baddeleyite-type hafnium oxide, Ni at the Hf position (NiHf) by r2SCAN with HSE06 band edges (remark: less sure for a partly filled d or f shell; the host's gap may be too narrow; this method missed its lab check) → triple acceptor level (−2/−3) above E_v 5.07 eV, triple acceptor level (−2/−3) below E_c 0.61 eV
gaseous Ge(tBu)Cl3⁺, doublet, cation of: (tert-butyl)trichlorogermane by ωB97X-D3(BJ) → central atom–ligand distance d(Ge–C) 2.289 Å, central atom–ligand distance d(Ge–Cl) 2.083 Å, C-Ge-Cl bond angle 104 degrees, chlorine–germanium–chlorine angle 114 degrees
amorphous multicomponent oxide with In, Ga and Zn cations in a mole ratio of 2:1:1, Ga atom (bonded to 5 O; 2.79 Å from the defect) at interstitial H (charge +1; as a hydroxyl; nearest metals In at 2.6 Å, Ga at 2.6 Å, In at 2.7 Å, Ga at 2.8 Å and In at 2.8 Å) by HSE06 on r2SCAN geometries (remark: such values missed their lab check; a learned potential made the glass) → ⁷¹Ga quadrupole coupling constant (C_Q) 12.3 MHz
wz-AlN with La on 16.7% of all cation sites, added plane by plane to adjacent (0001) layers, stress-free conditions, Al40La8N48 computational cell, 48 formula units reversing polarization by the lowest-barrier unconstrained path located by HSE06 on r2SCAN+rVV10 geometries (remark: the saddle is unconfirmed) → calculated energy band gap (at the transition state) 2.62 eV
α-cristobalite SiO2(101) surface with 4.9 single silanol groups per nm², C atom (in C13H17HfO4; bonded to H, 2 C and Hf; C-C 1.48 to 1.54 Å, C-Hf 2.29 Å) of the adsorbed product of the step O-Hf(MeCp)2(OMe)* + O3 → O-Hf(MeCp)(OMe)(MeCpO3)* (earlier: Hf(MeCp)2Me(OMe) binds at O-H and loses Me as CH4), coverage 0.61 × 10¹⁴ cm⁻² by r2SCAN ΔSCF on r2SCAN+rVV10 geometries (remark: not checked against measurements; the product may have lower forms) → core-level C 1s binding-energy shift (relative to C bonded to H, 2 C and Hf in gaseous Hf(MeCp)2Me(OMe), 1.42, 1.42 and 2.50 Å from its heavy neighbours) -0.56 eV, initial-state part of the C 1s shift (relative to C bonded to H, 2 C and Hf in gaseous Hf(MeCp)2Me(OMe), 1.42, 1.42 and 2.50 Å from its heavy neighbours) 0.07 eV, final-state (screening) part of the C 1s shift (relative to C bonded to H, 2 C and Hf in gaseous Hf(MeCp)2Me(OMe), 1.42, 1.42 and 2.50 Å from its heavy neighbours) -0.63 eV
aqueous cleavage of the Si-Si bond of SiH(OH)-SiH2 in the ring SiH(OH)(SiH2)3 (a cluster model of amorphous silicon) by F⁻, plus 3 explicit H2O, etchant conc. 1 M, proceeding associatively by ωB97M-V/C-PCM//B3LYP-D4 (remark: this method missed its lab check) → ΔG(separated reactants → reactant complex) at 25 °C 20.4 kJ/mol, Gibbs energy of activation Δ‡G for TS1 measured from the isolated reactants (formation of the Si-F bond, 25 °C) 32.1 kJ/mol, Gibbs free energy of the first intermediate (adduct) relative to the separated reactants at 25 °C 12.9 kJ/mol, second-intermediate free energy referenced to the free reactants (bond broken, entering group bonded to the centre, 25 °C) -20.0 kJ/mol, TS3 free energy referenced to the free reactants (H transfer, 25 °C) -4.5 kJ/mol, free energy of the product complex with respect to the isolated reactants at 25 °C -109.0 kJ/mol
Ti(NH2)Br4 adsorbed on N/Ti-terminated TiN(100) by rev-vdW-DF2 → q_ads (Bader) -1.05 e, Δφ on adsorption at 1.07 nm² per adsorbate 2.05 eV, highest harmonic vibrational frequency of the adsorbate 3432 cm⁻¹
amorphous Ga-Zn oxide (Ga:Zn = 1:5), O atom (bonded to 4 Zn at 1.93 to 2.08 Å), defect-free, quenched sample 2 by HSE06 on r2SCAN geometries (remark: such values missed their lab check; a learned potential made the glass) → ¹⁷O quadrupole coupling constant (C_Q) -2.10 MHz
amorphous HfO2 film with TiN(001) top and bottom electrodes and 5.2 × 10¹⁴ cm⁻² of extra oxygen, model's only Ti atom bonded to four N and two O in the electrode in a stack by PBEsol on r2SCAN geometries (remark: atoms' shifts narrowly missed their lab check; one small model of the interface; the stack has a lower, rebuilt form) → Ti 2p XPS chemical shift in the initial-state picture, measured from the mean line position inside the electrode 0.97 eV
hydroxylated α-Al2O3(0001) (15.3 bridging OH/nm²), band of the C-H stretch of CH bonded to two C (the higher in wavenumber of 2 such; one mode per cell) at the reacting site after the step O-H* + Hf(MeCp)2Me(OMe) → O-Hf(MeCp)2(OMe)* + CH4, supercell cross-section 1.4 nm² by rev-vdW-DF2 (remark: such values missed their lab check in r2SCAN+rVV10; the product may have lower forms) → harmonic frequency 3140 cm⁻¹
otherwise clean Ge(001)-2×1, strained by −1.5% in its plane, reaction SiH2* → SiH* + H* (decomposition of an adsorbed fragment; the group's H moves to a surface Ge atom that is bonded to its site) bridging neighbouring atoms of two dimers in one row (Ge and Ge), 2.48 nm² cell by r2SCAN+rVV10 → length of the newly formed H-Ge bond in the product 1.54 Å
N occupying the oxygen site in amorphous 4:1:1 In-Ga-Zn oxide, O site with Ga–O = 1.98 Å and In–O = 2.11, 2.23, 2.43 Å before defect formation by HISS (remark: a learned potential made the glass; not checked against measurements, and a related check on crystals missed; one site in one model) → transition level (+1/−1) below E_c 0.95 eV, transition level (+1/−1) above E_v 2.30 eV
monolayer MoS2, after replacing 11.5 S per nm² by Cl, reaction S(surface) + HCl(g) + 1/2 H2(g) → Cl(surface) + H2S(g), 1.40 nm² cell by HSE06//r2SCAN+rVV10 (remark: not checked against measurements) → mean ΔE_rxn from zero up to this coverage 1.08 eV, average reaction energy from 8.6 per nm² to this coverage 0.58 eV
amorphous In-Ga-Zn oxide (In:Ga:Zn = 1:1:4), nearest metal to an H on metal at an O vacancy holding one H (charge +1) by LAK on r2SCAN geometries (remark: such values missed their lab check; a learned potential made the glass; some sites include a lasting rearrangement of the glass) → ⁶⁷Zn nuclear quadrupole coupling constant C_Q (mean absolute value, 6 sites with Zn in that position) 19.1 MHz, ⁶⁷Zn C_Q magnitude (min of 6 Zn sites) 5.9 MHz, ⁶⁷Zn C_Q magnitude (max of 6 Zn sites) 35.9 MHz, SD (1σ) of abs(C_Q) for ⁶⁷Zn over 6 Zn sites 10.1 MHz, ⁷¹Ga QCC magnitude (C_Q), avg. of 5 sites where the metal is Ga 20.8 MHz, minimum magnitude of C_Q(⁷¹Ga) over 5 such Ga sites 9.8 MHz
tantalum carbide in Fm-3m, #225, Al at the C position (AlC) by r²SCAN → QTAIM atomic charge q(Al) 0.51 e, Al magnetic moment 0.0 μ_B, V_rel 11.9 Å^3, d_min(Al-Ta) 2.43 Å
zinc oxide, F in an interstitial position (F_i), defects of charge -1 at 1×10²⁰ cm⁻³, no scattering by free electrons or holes, mean over crystal directions by r2SCAN + T-matrix and Boltzmann transport (remark: this method missed its lab check on dopants that give free carriers; the defect's scattering is probably a little low) → κ_lat(200 K) 56.0 W/mK, κ_lat(400 K) 27.1 W/mK, κ_lat(600 K) 17.3 W/mK
gas-phase dissociation CF3OCF=CF2 → CF3O + C2F3, parent molecule: perfluoro(methyl vinyl ether) by B2GP-PLYP-D3(BJ)//ωB97X-D3(BJ) (remark: not checked against measurements) → BDE at 0 K 4.74 eV
gaseous TaCl3(NSi2H6), name: trichloro(disilylamido)tantalum by ωB97M-V//ωB97X-D3(BJ) (remark: not checked against measurements) → AEA with rearrangement upon electron attachment 2.02 eV
gas-phase reaction AlH3(NEtMe2) + NH3 → AlH2(NH2)(NEtMe2) + H2 by transition-state theory on r2SCAN-D4//PBE0-D3(BJ) (remark: not checked against measurements; the barrier from the reactants' complex may be much higher) → log10(k′/s⁻¹), with k′ the pseudo-first-order rate constant at 100 Pa co-reactant and 200 °C -4.2, log10(k′/s⁻¹), with k′ the pseudo-first-order rate constant at 100 Pa co-reactant and 300 °C -3.0, log10(k′/s⁻¹), with k′ the pseudo-first-order rate constant at 100 Pa co-reactant and 400 °C -2.2
IGZO in P2/m, #10, F in an interstitial position neighboring F in an interstitial position (F_i–F_i), Ga and Zn ordered in rows, charge -1, spin 1/2, about Cs symmetry, nucleus: F with 1 Ga at 1.89 Å and 1 Zn at 1.99 Å, part of the defect, 2.61 Å from the atom with the most spin, mean of 2 alike by r2SCAN on HSE06 geometries (remark: this charge is never the stable one; in a test radical the isotropic part was over 25% off the all-electron value) → isotropic ¹⁹F hyperfine coupling constant -7.69 MHz, ¹⁹F axial hyperfine parameter (A∥ − a_iso)/2 11.3 MHz
titanium dichloride in R3m, #160 by rev-vdW-DF2 (remark: not checked against measurements) → enthalpy of formation at 298 K from solid Ti and Cl2 gas at 1 bar (harmonic approximation) -1.712 eV/atom
SiH2OCH3 adsorbed on the Si-terminated TaSi2(10-12) surface by rev-vdW-DF2 (remark: the surface itself rearranges) → q_ads (Bader) -0.75 e, Δφ on adsorption at 1.53 nm² per adsorbate -0.52 eV, highest harmonic vibrational frequency of the adsorbate 3055 cm⁻¹
an isolated pair of neutral Ga and Hg atoms, lowest electronic state found, relative to the separate atoms by scalar-relativistic PBE0 (remark: not checked against measurements) → E_int at R = 0.8 Å 524.8 eV, E_int at R = 0.9 Å 326.2 eV, E_int at R = 1 Å 207.3 eV, E_int at R = 1.1 Å 131.4 eV, E_int at R = 1.2 Å 83.86 eV, E_int at R = 1.3 Å 53.80 eV
gas-phase reaction Al(C2H5)Br2 → AlBr2 + C2H5 by a collision-limit estimate on ωB97M(2)//PBE0-D3(BJ) with Lindemann falloff (remark: not checked against measurements) → log10 of the upper limit to the rate constant in s⁻¹ at 300 °C in 100 Pa of N2 -10.3
clean Ru(0001) surface, reaction MoO2Br2 → MoOBr2* + O*, simulation cell cross-section 1.01 nm² by optB88-vdW//r2SCAN+rVV10 (remark: not checked against measurements; a structure isn't fully relaxed; other bonds change too) → reaction energy before product desorption, relative to the separated reactants, with the surface annealed -3.27 eV
dissociation of adsorbed MoO2Br2 into adsorbed MoO2Br and Br on O-precovered Mo(110) (6.2 O atoms per nm²), cell cross-section 1.12 nm^2 by rev-vdW-DF2 (remark: this method missed its lab check on clean surfaces' barriers; the layer rearranges into a higher form than its reference, and a lower one may exist; it may split as it lands) → activation energy (E_a) relative to the adsorbed reactant state 0.35 eV
gas-phase dissociative electron attachment e⁻ + Cu(OH)(Me-amd) → Cu(Me-amd)⁻ (rearranged) + OH, Me-amd: N,N'-dimethylacetamidinato by ωB97M-V//ωB97X-D3(BJ) (remark: not checked against measurements; the double hybrid and the other functionals disagree) → thermodynamic threshold (T = 0 K) 2.36 eV
am-Ga2O3, H atom (neighbours Ga at 1.56 Å (which has 3 O), Ga at 1.92 Å (4 O); nearest O at 2.17 and 2.56 Å) at an O vacancy holding one H (charge +1; as H on metal; the missing O was bonded to 4 Ga; nearest metals Ga at 1.8 Å, Ga at 2.1 Å, Ga at 2.2 Å, Ga at 2.3 Å and Ga at 3.4 Å) by r²SCAN (remark: such values missed their lab check, which had only other elements; a learned potential made the glass) → C_Q(²H) 0.085 MHz, EFG asymmetry parameter η 0.32
Al in Fm-3m, free-standing 1.15 nm thick (111) film, 5 atomic layers, with 7.3 Cl atoms/nm² adsorbed in an ordered layer on the top face, 300 K, current along [1-21] by r²SCAN (remark: not checked against measurements; the adsorbed atoms are so close that they probably repel and overlap) → ballistic conductance per unit width for a Fermi level shift of -0.2 eV 13.2 G₀/nm, ballistic conductance per unit width for a Fermi level shift of -0.1 eV 12.6 G₀/nm, ballistic conductance per unit width for a Fermi level shift of +0.1 eV 14.1 G₀/nm, ballistic conductance per unit width for a Fermi level shift of +0.2 eV 14.2 G₀/nm
reaction Al(Me-amd)(CH3)* → Al(Me-amd)* + CH3* on Al-terminated θ-CuAl2(001) precovered with 8.2 N per nm², 1.46 nm² cell, Me-amd: N,N'-dimethylacetamidinate by optB88-vdW//rev-vdW-DF2 (remark: the same calculation in rev-vdW-DF2 missed its lab check on clean surfaces' barriers; the saddle has no imaginary mode on a rigid slab; the surface itself rearranges; the search may have missed a lower arrangement of the layer; may include a further rebuilding of the surface; it binds differently on the clean surface) → transition-state energy relative to that on the clean surface, both referenced to the gas phase -0.80 eV
wurtzite GaN with Yb on 4.17% of the cation sites, stress-free, one quasi-random Ga46Yb2N48 cell, single domain by r²SCAN (remark: the same calculation in r2SCAN+rVV10 missed its lab check) → piezoelectric strain coefficient d33 3.1 pm/V, piezoelectric strain coefficient d31 -1.6 pm/V, piezoelectric strain coefficient d15 -3.1 pm/V, d33,f with in-plane substrate clamping, along c 2.24 pm/V
WO2Cl2* + SiH3* → WO2Cl* + SiH3Cl* on W(110) by rev-vdW-DF2 (remark: this method puts whole depositions too far uphill; a pose with a barely broken bond is lower) → ΔE_r (each adsorbed species calculated separately) 0.14 eV